[HISS] interstitial Cl atom in the vicinity of the a-HfO2/a-In3GaZn2O8 interface, on the amorphous In3GaZn2O8 side of interface 2 at 0.3 Å, 1 O + 1 Zn neighbours in the +1 state and 2 Hf + 1 Zn in the -1 state (remark: one site in one model; includes a wider rearrangement of the stack; the defect moves or rebonds away from this site; not converged with the cell's size; the same calculation in HSE06 missed its lab check): Fermi level above the amorphous In3GaZn2O8 VBM at which charge states +1 and -1 have equal formation energy = 2.01 eV
[HISS] Zn on Al's site near the interface of amorphous Al2O3 on amorphous In3GaZn2O8, 0.3 Å into the amorphous Al2O3 from interface 1, at a site bonded to 4 O (remark: one site in one model; the glass itself may hold the carrier; involves a charge at which the stack's own anions bond to each other; the same calculation in HSE06 missed its lab check): Fermi level above the amorphous In3GaZn2O8 VBM at which charge states +1 and 0 have equal formation energy = 0.86 eV